| crystal | case | functional | remark | isotropic ¹¹⁵In hyperfine coupling [MHz] | principal ¹¹⁵In hyperfine value (smallest in size) [MHz] | principal ¹¹⁵In hyperfine value (middle in size) [MHz] | principal ¹¹⁵In hyperfine value (largest in size) [MHz] |
|---|---|---|---|---|---|---|---|
| amorphous InGaZnO4 of low density (5.24 g/cm³) | In atom (neighbours O at 2.07, 2.10, 2.13, 2.16 and 2.32 Å; nearest metal Zn at 2.97 Å; 4.09 Å from the defect) at an O vacancy holding two H (charge +1; as one H on metal and a hydroxyl; the missing O was bonded to 1 In, 1 Ga and 1 Zn; nearest metals Ga at 1.7 Å, Zn at 2.0 Å, Zn at 2.9 Å, In at 3.0 Å and In at 3.6 Å) | LAK on r2SCAN geometries | not checked against measurements; a learned potential made the glass; the isotropic part lacks core polarization | 209 | 205 | 206 | 216 |